Compound & System & Functional & Remark & Result \\
\hline
amorphous Si3N4 film surface with NH2 and NH site densities of 4.3 and 4.3 nm⁻², respectively & reaction N-[C2H6ClSi]* + MoCl5 → N-MoCl4* + [C2H6ClSi]Cl at a full inhibitor layer of dichlorodimethylsilane (bound by SiMe2Cl2 + H* → SiC2H6Cl* + HCl; 2.6 per nm²), less one molecule per cell,, 1.16 nm² cell, gas at 10 Pa & transition-state theory on optB88-vdW//r2SCAN+rVV10 & not checked against measurements; a structure isn't fully relaxed; from a constrained structure, not a true saddle; its edge-sharing tetrahedra may be unusually reactive; one patch of a glass that a learned potential made; the slab has a lower form; with estimated vibrations & log10(k/s⁻¹) from the adsorbed state at 400 °C -19.9 \\
a-SiO2 (4.1 OH/nm²) & reaction [C5H13O2Si]* + Mo(cht)(CO)3 → [C5H13O2Si]Mo(cht)(CO)2* + CO (Mo(cht)(CO)3 = tricarbonyl(cycloheptatriene)molybdenum) at a full inhibitor layer of trimethoxy(propyl)silane (bound by Si(nPr)(OMe)3 + H* → SiC5H13O2* + CH4O; 2.8 per nm²), less one molecule per cell,, 1.45 nm² cell, gas at 10 Pa & transition-state theory on ωB97M-V//r2SCAN+rVV10 & not checked against measurements; from a constrained structure, not a true saddle; one patch of a glass that a learned potential made; the constraint may raise the top; the slab has a lower form; with estimated vibrations & log10(k/s⁻¹) from the adsorbed state at 250 °C -6.0 \\
a-Al2O3 (7.2 OH/nm²) & reaction WF6 → WF5* + F* at a full inhibitor layer of acetic acid (bound by AcOH + OH* → C2H3O2* + H2O; 5.4 per nm²), less one molecule per cell,, 1.11 nm² cell, gas at 10 Pa & transition-state theory on optB88-vdW//r2SCAN+rVV10 & not checked against measurements; a higher saddle may lie on the way; a surface atom is drawn up, over an unknown barrier; from a constrained structure, not a true saddle; one patch of a glass that a learned potential made; the reference layer relaxed to a lower form; the slab has a lower form; the top may be a constrained point on the way into the layer; with estimated vibrations & log10(k/s⁻¹) from the adsorbed state at 400 °C -8.9 \\
a-HfO2 (6.7 OH/nm²) & reaction Hf(NMe2)4 → HfC8H24N4(H)* (in which the surface's O-H bond parts, with what it took from the surface in brackets; Hf(NMe2)4 = tetrakis(dimethylamido)hafnium) at a full inhibitor layer of ethanol (bound by EtOH + OH* → C2H5O* + H2O; 5.9 per nm²), 1.19 nm² cell, gas at 10 Pa & transition-state theory on HSE06-D3(BJ)//r2SCAN+rVV10 & not checked against measurements; one patch of a glass that a learned potential made; with estimated vibrations & log10(k/s⁻¹) from the adsorbed state at 250 °C -14.4 \\
bare Cu(111) & reaction Hf(NMe2)4 → Hf(NMe2)3* + NMe2* (Hf(NMe2)4 = tetrakis(dimethylamido)hafnium) at a full inhibitor layer of thiophene (bound by thiophene → C4H3S* + ½ H2; 4.7 per nm²), less one molecule per cell,, 1.48 nm² cell, gas at 10 Pa & transition-state theory on optB88-vdW//r2SCAN+rVV10 & not checked against measurements; a surface atom is drawn up, over an unknown barrier; an unconfirmed saddle; the inhibitors move aside, over an unknown barrier; with estimated vibrations & log10(k/s⁻¹) from the adsorbed state at 250 °C -9.0 \\